Simulation summary

According to HSE06, Cu4SiAs3P5 (P1) has a volume per atom of 17.6 A^3/atom.